compound & space group & functional & result \\
\hline
BaCuS$_3$Y & Cmcm, no. 63 & r²SCAN shifted to the HSE06 gap & static refractive index n(0) 2.40; ε$_∞$ 5.77; n at 589 nm 2.54; birefringence in the long-wavelength limit 0.074; birefringence Δn at 589 nm 0.084; photon energy hν at the 1 per micron onset of direct absorption 2.76 eV \\
BiPbPdRb & R3m, no. 160 & r²SCAN+rVV10 & Fermi-level density of states g(E$_F$) in the presence of SOC 0.23 per eV per atom \\
LaOSbZn & P4/nmm, no. 129 & r2SCAN & size of the Zn NMR quadrupolar coupling C$_Q$ 3.51 MHz; max. NQR freq. (Zn) 1.05 MHz; main component V$_{zz}$ of the EFG tensor at Sb 2.38 ×10²¹ V/m²; η of the EFG at Sb 0.00; size of the Sb NMR quadrupolar coupling C$_Q$ 31.2 MHz; max. NQR freq. (Sb) 9.36 MHz \\
Ti4Ta2Nb2Mo & P-1 & r2SCAN & bandwidth of hyperbolic dispersion 0.00 eV; average interband contribution to Im(ε) in the 800–2500 nm range 57 \\